{"compound": "non-crystalline Al2O3 carrying 7.2 OH per nm² of surface", "system": "surface O atom (bonded to H and 2 Al; donating an H bond to O; 2.5 Å below the adsorbate-free surface's top heavy atom) beside intact adsorbed SiH2Cl2, coverage 0.90 per nm²", "method": "r2SCAN ΔSCF on r2SCAN+rVV10 geometries", "remark": "its lab check passed, but had no case like this; one small patch, and a learned potential made the glass; the surface is metastable, as it has a lower form; a bond of the surface opens", "O 1s XPS peak position on a binding-energy scale zeroed at the adsorbate-free surface's vacuum level and calibrated with one measured line [eV]": 537.97, "O 1s core-level shift with respect to the substrate line [eV]": 1.94, "initial-state component of the O 1s binding energy shift with respect to the substrate line [eV]": 1.42, "final-state component of the O 1s CLS (referenced to the substrate line) [eV]": 0.52}
{"compound": "dimer-reconstructed Si0.5Ge0.5(100) bearing OH on Si and H on Ge in all dimers, in an alternating left-right pattern along the row", "system": "surface O atom (bonded to 2 H; accepting an H bond from O, donating an H bond to O; 0.4 Å above the adsorbate-free surface's top heavy atom) beside reacted H2O2 (split into O (on Si), OH (on Si) and H2O (with OH from the slab, with no bond to the surface)), coverage 0.82 per nm²", "method": "HSE06 ΔSCF on r2SCAN+rVV10 geometries", "remark": "one random arrangement of the alloy; other products may be lower", "O 1s XPS peak position on a binding-energy scale zeroed at the adsorbate-free surface's vacuum level and calibrated with one measured line [eV]": 537.58}
{"compound": "amorphous SiO2 with 4.1 OH per nm²", "system": "O atom (bonded to Mo) of intact adsorbed MoOCl4, coverage 0.69 per nm²", "method": "HSE06 ΔSCF on r2SCAN+rVV10 geometries", "remark": "its lab check passed, but had no case like this; one small patch, and a learned potential made the glass; the surface is metastable, as it has a lower form", "O 1s XPS peak position on a binding-energy scale zeroed at the adsorbate-free surface's vacuum level and calibrated with one measured line [eV]": 538.14, "O 1s core-level shift with respect to the substrate line [eV]": -0.03}
{"compound": "pristine (-111) facet of m-ZrO2", "system": "O atom (bonded to H and C, and to Zr of the surface; donating an H bond to O) of intact adsorbed MeOH, coverage 0.75 per nm²", "method": "r2SCAN ΔSCF on r2SCAN+rVV10 geometries", "remark": "its lab check passed, but had no case like this", "O 1s XPS peak position on a binding-energy scale zeroed at the adsorbate-free surface's vacuum level and calibrated with one measured line [eV]": 537.79, "O 1s core-level shift with respect to the substrate line [eV]": 2.64, "initial-state component of the O 1s binding energy shift with respect to the substrate line [eV]": 1.19, "final-state component of the O 1s CLS (referenced to the substrate line) [eV]": 1.45}
{"compound": "bare Mo(110)", "system": "O atom (bonded to C, and to 2 Mo of the surface; one of 2 alike) of intact adsorbed tricarbonyl(1,3-cyclohexadiene)ruthenium, coverage 0.89 per nm²", "method": "RPBE ΔSCF on r2SCAN+rVV10 geometries", "remark": "its lab check passed, but had no case like this", "O 1s core-level binding energy relative to EF (calibrated against one experimental peak) [eV]": 531.37}
{"compound": "hydroxylated wurtzite ZnO(0001), with 5.6 bridging OH per nm²", "system": "surface O atom (bonded to H and Zn, and to Zr of the adsorbate; donating an H bond to O; 0.5 Å above the adsorbate-free surface's top heavy atom) beside the adsorbed product of the step O-H* + Zr(NMe2)4 → O-Zr(NMe2)3* + HNMe2, coverage 0.92 per nm²", "method": "r2SCAN ΔSCF on r2SCAN+rVV10 geometries", "remark": "its lab check passed, but had no case like this; the slab has an unscreened polarization field; the slab's own field lowers the top's lines by roughly 0.2 eV against the substrate's; the product may have lower forms", "O 1s XPS peak position on a binding-energy scale zeroed at the adsorbate-free surface's vacuum level and calibrated with one measured line [eV]": 534.22, "O 1s core-level shift with respect to the substrate line [eV]": 0.95, "initial-state component of the O 1s binding energy shift with respect to the substrate line [eV]": 0.06}
{"compound": "amorphous Al2O3 between W(110) electrodes", "system": "O atom (bonded to 1 Al at 1.83 Å and 2 W at 2.02 to 2.08 Å; 1.5 Å into the amorphous Al2O3 from the electrode's outer plane) in a stack", "method": "LAK ΔSCF on r2SCAN geometries", "remark": "atoms' shifts narrowly missed their lab check; one small model of the interface; the stack has a lower, rebuilt form; the oxide's binding energies are probably too high", "O 1s core-level binding energy referenced to EF and calibrated against one experimental peak [eV]": 530.53}
{"compound": "hydroxylated m-HfO2(-111) with terminal and bridging OH coverages of 2.3 and 2.3 nm⁻²", "system": "surface O atom (bonded to 3 Hf, and to Zr of the adsorbate; 1.3 Å below the adsorbate-free surface's top heavy atom) beside reacted ZrCl4 (split into Cl3Zr (on Hf and O) and Cl (on Hf)), coverage 0.76 per nm²", "method": "HSE06 ΔSCF on r2SCAN+rVV10 geometries", "remark": "its lab check passed, but had no case like this; other products may be lower", "O 1s XPS peak position on a binding-energy scale zeroed at the adsorbate-free surface's vacuum level and calibrated with one measured line [eV]": 535.66, "O 1s core-level shift with respect to the substrate line [eV]": 0.46}
{"compound": "(0001) face of ruthenium with 25% of its hcp hollows filled by oxygen in a 2×2 superstructure", "system": "O atom (bonded to C, and to Ru of the surface; one of 3 alike) of intact adsorbed tricarbonyl(1,3-cyclohexadiene)ruthenium, coverage 0.99 per nm²", "method": "r2SCAN ΔSCF on r2SCAN+rVV10 geometries", "remark": "its lab check passed, but had no case like this", "O 1s core-level binding energy relative to EF (calibrated against one experimental peak) [eV]": 531.07}
{"compound": "Si(100)-(2×1), with one OH and one H on each dimer, and every OH on the same side of the row", "system": "surface O atom (bonded to Si, and to Hf of the adsorbate; level with the adsorbate-free surface's top heavy atom) beside the adsorbed product of the step O-H* + HfCl4 → O-HfCl3* + HCl, coverage 0.85 per nm²", "method": "r2SCAN ΔSCF on r2SCAN+rVV10 geometries", "remark": "its lab check passed, but had no case like this; the product may have lower forms", "O 1s XPS peak position on a binding-energy scale zeroed at the adsorbate-free surface's vacuum level and calibrated with one measured line [eV]": 535.51}
{"compound": "TiN(111)/o-Hf0.5Zr0.5O2/TiN(111) capacitor", "system": "O atom (bonded to 2 Hf at 1.99 to 2.10 Å and 1 Zr at 2.13 Å; 3.6 Å into the orthorhombic Hf0.5Zr0.5O2 from the electrode's outer plane that the polarization points away from) in a stack", "method": "LAK ΔSCF on r2SCAN geometries", "remark": "atoms' shifts narrowly missed their lab check; one small model of the interface; the stack's own moments are left out; the oxide's binding energies are probably too high", "O 1s core-level binding energy referenced to EF and calibrated against one experimental peak [eV]": 531.47}
{"compound": "amorphous HfO2 between Ti3AlC(001) electrodes", "system": "O atom (bonded to 1 Al at 1.85 Å and 2 Hf at 2.03 to 2.73 Å; 2.0 Å into the amorphous HfO2 from the electrode's outer plane) in a stack", "method": "LAK ΔSCF on r2SCAN geometries", "remark": "atoms' shifts narrowly missed their lab check; one small model of the interface; the stack's own moments are left out; the oxide's binding energies are probably too high", "O 1s core-level binding energy referenced to EF and calibrated against one experimental peak [eV]": 530.17}
{"compound": "bare amorphous InGaZnO4", "system": "surface O atom (bonded to Ga and In, and to Al of the adsorbate; 0.3 Å below the adsorbate-free surface's top heavy atom) beside intact adsorbed AlCl3, coverage 0.86 per nm²", "method": "HSE06 ΔSCF on r2SCAN+rVV10 geometries", "remark": "its lab check passed, but had no case like this; one small patch, and a learned potential made the glass", "O 1s XPS peak position on a binding-energy scale zeroed at the adsorbate-free surface's vacuum level and calibrated with one measured line [eV]": 536.57, "O 1s core-level shift with respect to the substrate line [eV]": 0.53}
{"compound": "bare W(110)", "system": "O atom (in C5MoO5; bonded to C; one of 3 alike) of the adsorbed product of the step Mo(CO)6 → Mo(CO)5* + CO*, coverage 0.88 per nm²", "method": "RPBE ΔSCF on r2SCAN+rVV10 geometries", "remark": "its lab check passed, but had no case like this; the product may have lower forms; a charge-transfer final state, so the main line may lie higher", "O 1s core-level binding energy relative to EF (calibrated against one experimental peak) [eV]": 532.37}
{"compound": "HfO2/SiO2 on Si(001) (model 2)", "system": "mean line of the regular O atoms inside the amorphous SiO2 on the channel's upper face in a stack", "method": "HSE06 ΔSCF", "remark": "one small model of the interface", "binding energy of the oxygen 1s core level with respect to the top of the silicon valence band, calibrated on one measured line [eV]": 532.25}
{"compound": "Ir(111)-(2×2) with 0.25 ML of O in fcc sites", "system": "surface O atom (bonded to Ir, and to P of the adsorbate; 0.9 Å above the adsorbate-free surface's top heavy atom) beside reacted PCl3 (split into Cl2P (on Ir and O) and Cl (on Ir)), coverage 0.98 per nm²", "method": "r2SCAN ΔSCF on r2SCAN+rVV10 geometries", "remark": "its lab check passed, but had no case like this; other products may be lower", "O 1s core-level binding energy relative to EF (calibrated against one experimental peak) [eV]": 530.30}
{"compound": "o-phase Hf0.5Zr0.5O2 with W(001) top and bottom electrodes and 6.0 added O per nm²", "system": "O atom (bonded to 1 W at 2.02 Å and 2 Hf at 2.11 to 2.32 Å; 1.7 Å into the orthorhombic Hf0.5Zr0.5O2 from the electrode's outer plane that the polarization points away from) in a stack", "method": "LAK ΔSCF on r2SCAN geometries", "remark": "atoms' shifts narrowly missed their lab check; one small model of the interface; the stack has a lower, rebuilt form; the oxide's binding energies are probably too high", "O 1s core-level binding energy referenced to EF and calibrated against one experimental peak [eV]": 529.97}
{"compound": "AlN(10-10) (clean surface)", "system": "O atom (in ClMoO2; bonded to Mo) of the adsorbed product of the step MoO2Cl2 → MoO2Cl* + Cl*, coverage 1.08 per nm²", "method": "r2SCAN ΔSCF on r2SCAN+rVV10 geometries", "remark": "its lab check passed, but had no case like this; the product may have lower forms", "O 1s XPS peak position on a binding-energy scale zeroed at the adsorbate-free surface's vacuum level and calibrated with one measured line [eV]": 535.63}
{"compound": "amorphous ZrO2 layer between (001)-oriented TiN electrodes with an additional 5.2 oxygen atoms per square nanometre", "system": "O atom (bonded to 3 Zr at 2.02 to 2.16 Å; 3.9 Å into the amorphous ZrO2 from the electrode's outer plane) in a stack", "method": "LAK ΔSCF on r2SCAN geometries", "remark": "atoms' shifts narrowly missed their lab check; one small model of the interface; the oxide's binding energies are probably too high", "O 1s core-level binding energy referenced to EF and calibrated against one experimental peak [eV]": 529.90}
{"compound": "HfO2 on the In-terminated InAs(001) surface", "system": "mean line of the regular O atoms inside the amorphous HfO2 in a stack", "method": "HSE06 ΔSCF", "remark": "one small model of the interface", "O 1s binding energy relative to the InAs VBM, calibrated to one measured peak [eV]": 529.81}
{"compound": "fluorinated MgO(111), with 13.1 bridging F per nm²", "method": "HSE06 ΔSCF on r2SCAN+rVV10 geometries", "remark": "its lab check passed, but had no case like this", "O 1s core ionization energy at an interior site around 3 Å deep (from the vacuum level, calibrated to one experimental peak) [eV]": 536.66}
{"compound": "monoclinic HfO2(010) between Mo(110) electrodes", "system": "O atom (bonded to 2 Hf at 2.02 to 2.07 Å and 1 Mo at 2.02 Å; 2.1 Å into the monoclinic HfO2(010) from the electrode's outer plane) in a stack", "method": "LAK ΔSCF on r2SCAN geometries", "remark": "atoms' shifts narrowly missed their lab check; one small model of the interface; the oxide's binding energies are probably too high", "O 1s core-level binding energy referenced to EF and calibrated against one experimental peak [eV]": 530.07}
{"compound": "adsorbate-free CoSi2(111) cut to expose an intact Si-Co-Si sandwich layer", "system": "O atom (bonded to 2 Si of the surface; one of 2 alike) of reacted O2 (split into 2 × O (on Si)), coverage 0.91 per nm²", "method": "RPBE ΔSCF on r2SCAN+rVV10 geometries", "remark": "its lab check passed, but had no case like this; other products may be lower", "O 1s core-level binding energy relative to EF (calibrated against one experimental peak) [eV]": 530.18}
{"compound": "W(110)/m-HfO2(010)/W(110) (+5.6 O/nm²)", "system": "O atom (bonded to 1 Hf at 2.01 Å and 2 W at 2.02 to 2.09 Å; 2.6 Å from the defect's centre; 1.6 Å into the monoclinic HfO2(010) from the electrode's outer plane) at interstitial N (1.7 Å into the monoclinic HfO2(010) from the electrode's outer plane) in a stack", "method": "LAK ΔSCF on r2SCAN geometries", "remark": "atoms' shifts narrowly missed their lab check; one small model of the interface; atoms move off their sites; the oxide's binding energies are probably too high", "O 1s core-level binding energy referenced to EF and calibrated against one experimental peak [eV]": 530.10}
{"compound": "Rh(111) (clean surface)", "system": "O atom (bonded to C) of intact adsorbed CO, coverage 1.01 per nm²", "method": "RPBE ΔSCF on r2SCAN+rVV10 geometries", "O 1s core-level binding energy relative to EF (calibrated against one experimental peak) [eV]": 530.35}
{"compound": "gaseous trifluoroacetylacetone (enol) (Htfac)", "system": "O atom (bonded to C; accepting an H bond from O), isolated molecule", "method": "HSE06 ΔSCF on r2SCAN+rVV10 geometries", "O 1s ionization potential (IP, relative to vacuum, aligned to one experimental line) [eV]": 538.00, "EB(O 1s) − EB(O 1s of O bonded to 2 H in gas-phase H2O) [eV]": -1.90}
{"compound": "TaN(001)/m-HfO2(001)/TaN(001) MIM structure", "system": "O atom (bonded to 3 Hf at 2.11 to 2.53 Å and 1 Ta at 2.23 Å; 2.2 Å into the monoclinic HfO2(001) from the electrode's outer plane) in a stack", "method": "LAK ΔSCF on r2SCAN geometries", "remark": "atoms' shifts narrowly missed their lab check; one small model of the interface; the stack has a lower, rebuilt form; the oxide's binding energies are probably too high", "O 1s core-level binding energy referenced to EF and calibrated against one experimental peak [eV]": 531.98}